First-principles data

orthorhombic Ga3AgAs2Se2 in Fmm2 was studied in r²SCAN, where its net magnetic moment μ equals 0.00 μ_B/atom. CePd2Al2 in P4/nmm was studied in r²SCAN, where its modulus of elasticity in shear equals 18 GPa and its elastic modulus equals 50 GPa. orthorhombic HfAg2K2Te4 in C222 was studied in HSE06, where its calculated Eg^dir equals 2.16 eV. Within optB86b-vdW, monoclinic InAsTe3 in P21/m is found to have a calculated density of 6.37 g/cm^3, a decomposition energy (negative if stable) of 12 meV per atom and a density of states at the Fermi energy of 0.11 per eV per atom. orthorhombic RbOH in Cmc21 was studied in AFQMC on cohesion (against r2SCAN), where its AFQMC correction to the cohesive energy equals 0.04 eV atom⁻¹. orthorhombic CuCrTi4Ge5 in I222 was studied in r²SCAN, where its calculated density equals 6.67 g/cm^3, its decomposition energy (negative if stable) equals 55 meV per atom, its crystal binding energy relative to isolated atoms equals 4.58 eV atom⁻¹ and its density of states at the Fermi energy equals 0.60 per eV per atom. Within vdW-DF3-opt2, orthorhombic AuAsS in Pca21 is found to have a calculated density of 7.68 g/cm^3 and a decomposition energy (negative if stable) of 5 meV per atom. Within r²SCAN, the (110) surface plane of cubic Zn16Cu7Zr6 in Fm-3m is found to have an E_surf of 1.66 J m⁻².